{"formula": "BaO6Br2", "sg": "C2/c", "case": "neutral Ba vacancy, 36-atom cell", "xc": "r2SCAN+D4", "net spin magnetic moment per cell [μ_B]": 2, "largest single-site spin moment (m_max) [μ_B]": 0.135}